aqueous-phase acidic hydrolysis of the silicon–nitrogen bond by H3O⁺ in silicon nitride modeled as the Si(NH2)F2-NH2 cluster, 3 additional explicit water molecules, 1 M etchant, associative mechanism; ωB97M-V/SMD//B3LYP-D4 (remark: this method missed its lab check; another path, with a much lower barrier, may be taken instead; ωB97M-V's Si-N barriers are far below those from measured etch rates); Gibbs free energy barrier at 25 °C (largest rise from the reactants or any preceding minimum): 58.5 kJ/mol; log10 k (Eyring, per bond, k in s⁻¹, 25 °C, 1 M etchant): 2.5
low-density amorphous InGaZnO4 (4.75 g/cm³), In atom (bonded to 5 O; to 6 O without the defect; 2.42 Å from the defect) at an O vacancy (charge +2; the missing O was bonded to 2 In and 1 Zn; nearest metals In at 2.2 Å, Zn at 2.3 Å, In at 2.4 Å, Ga at 3.2 Å and In at 3.5 Å); LAK on r2SCAN geometries (remark: such values missed their lab check, which had only other elements; a learned potential made the glass; includes a lasting rearrangement of the glass; the sign means little, as η is near 1); QCC C_Q for In-115: -154 MHz
wurtzite GaN co-doped with Mg (33.3% of cation sites) and Ta (16.7% of cation sites), stress-free, Ga24Mg16Ta8N48 SQS supercell, one configuration; DFT (r2SCAN) (remark: the same calculation in HSE06 missed its lab check); theoretical energy band gap (counting any defect levels): 1.87 eV
amorphous mixed oxide of indium, gallium and zinc in the atomic proportions 5:1:6, In atom (bonded to 5 O; 2.55 Å from the defect) at interstitial H (charge -1; as a hydroxyl; nearest metals Zn at 2.4 Å, Zn at 2.5 Å, In at 2.6 Å, In at 2.6 Å and In at 3.1 Å); HSE06 on r2SCAN geometries (remark: such values missed their lab check, which had only other elements; a learned potential made the glass; it may ionize in a larger cell; metals trap two of the electrons, and in HSE06 such forms are almost never as stable as charge +1; includes a lasting rearrangement of the glass); QCC C_Q for In-115: -104 MHz
Si-Ge bond oxidation in an aqueous medium with HO2⁻ as the oxidant (SiGe represented by a SiF3-GeH3 cluster), 3 additional explicit water molecules, 1 M etchant, stepwise oxidation; ωB97M-V/C-PCM//B3LYP-D4 (remark: this method missed its lab check); Gibbs energy change ΔG for forming the prereaction complex from the separated reactants at 25 °C: 17.0 kJ/mol; Gibbs free energy of the intermediate (adduct) relative to the separated reactants at 25 °C: -65.6 kJ/mol; TS2 free energy at 25 °C referenced to infinitely separated reactants (Ge-O bond making, Si-Ge and O-O bond breaking, H transfer): -22.8 kJ/mol; ΔG(separated reactants → product complex) at 25 °C: -534.2 kJ/mol
scandium in P6_3/mmc, #194, 1/3[-12-10](10-10) slip; DFT (r2SCAN) (remark: not checked against measurements); unstable SFE with out-of-plane relaxation only: 210 mJ/m²; fractional slip displacement at the energy maximum, relaxed only along the plane normal: 0.5; ideal shear strength (atoms relaxed only normal to the slip plane): 2.65 GPa
W(NtBu)2(NMe2)2 adsorbed on bare Ru(0001), coverage 0.63 per nm², reacted: split into WC10H24N3 (on Ru) and C2H6N (on Ru), 1 W-N bond opened; r2SCAN+rVV10 (remark: this method missed its lab check; other products may be lower); adsorption energy of the reacted state relative to the gas-phase molecule (negative if exothermic): -4.10 eV
aqueous conversion of [Hf(C2H5NO2)(OH)4(H2O)] and C2H5NO2 into [Hf(C2H4NO2)2(OH)2(H2O)] with elimination of 2 H2O, ligand, in any protonation state: glycinate; ωB97M-V/SMD//B3LYP-D4 with 12 explicit outer waters plus a DLPNO-CCSD(T) correction found without them (remark: not checked against measurements, and ωB97M-V/SMD's mean absolute error on binding constants is 1.8 log units); logarithm of the equilibrium constant (log_10 K) at 25 °C: 5.1
S substituting for Ti at the metastable form of the coincidence interface of C54 TiSi2(001) with N-terminated wurtzite AlN(000-1), substituting on the most compressed Ti site, one solute atom per 0.79 nm², matched at 4:9 surface cells, rotated by 0.1°, AlN strained by 2.5% and 1.9%, with a the shortest axis and c the longest; DFT (r2SCAN) (remark: not checked against measurements; an idealized interface, with no sites tried inside the AlN; the clean interface may be only metastable; the solute relaxes over 1 Å off that site); E_seg vs. substitutional solute in bulk TiSi2 (E_seg < 0: segregation favored): -2.05 eV
ordered Hf0.5Zr0.5O2 in Pc, #7, C–F complex (C_O–F_O), polar orthorhombic phase, Hf and Zr in alternate (001) planes, charge -1, on the O site with 2 Hf at 2.12 to 2.24 Å and 2 Zr at 2.15 to 2.26 Å and the O site with 2 Zr at 2.03 to 2.16 Å and 1 Hf at 2.13 Å, atom: Hf with 5 O at 2.08 to 2.20 Å, 1 C at 2.15 Å and 1 F at 2.27 Å, 2.1 Å from the defect; r2SCAN ΔSCF (remark: such values missed their lab check, which had only other elements; the frozen core may make Hf's shifts 10 to 20% too large); binding-energy shift of the Hf 4f photoemission peak from its position in the defect-free material: -0.83 eV; initial-state contribution to the Hf 4f core-level shift relative to the perfect crystal: -0.56 eV; final-state term of the Hf 4f CLS (referenced to the defect-free bulk): -0.27 eV
one K interstitial in porous carbon-doped oxide (SiCOH) with a methyl-to-Si ratio of 2/3, averaged over cells with only the lowest-energy site of each counted; HSE06 on r2SCAN geometries (remark: not checked against measurements; the glass is a bond-switching model; charge or spin leaves the guest in some cells); charge-state transition level (+1/0) referenced to the VBM: 6.03 eV
a-Si3N4 surface bearing 4.3 NH2 groups and 4.3 NH groups per nm², reaction [C4H7O2]* + Mo(CO)6 → [C4H7O2]Mo(CO)5* + CO at a full inhibitor layer of butanoic acid (bound by nPrCOOH + NH2* → C4H7O2* + NH3; 4.3 per nm²), less one molecule per cell,, 1.16 nm² supercell, gas pressure 10 Pa; transition-state theory on r2SCAN+rVV10 (remark: not checked against measurements; its edge-sharing tetrahedra may be unusually reactive; one patch of a glass that a learned potential made; the slab has a lower form; with estimated vibrations); log10 of the net turnover frequency in s⁻¹ at 150 °C, neglecting competing reactions: -10.2; log10 of the net turnover frequency in s⁻¹ at 250 °C, neglecting competing reactions: -8.3; log10 of the net turnover frequency in s⁻¹ at 350 °C, neglecting competing reactions: -6.9